compound; system; method; remark; shortest bond length between an C atom of the adsorbate and an Hf atom of the surface [angstrom]; shortest bond length between an Mg atom of the adsorbate and an O atom of the surface [angstrom]; largest Δr(Mg–C) upon adsorption [angstrom]; maximum adsorption-induced C–C bond length change [angstrom]; largest Δr(C–H) upon adsorption [angstrom]
MgCp2 adsorbed on hydroxylated monoclinic HfO2(-111), with 2.3 terminal OH and 2.3 bridging OH per nm²; coverage 0.76 × 10¹⁴ cm⁻², molecular state; r2SCAN+rVV10; partly dissociated, with a bond stretched by over 18%; 2.58; 2.03; 0.966; -0.035; 0.013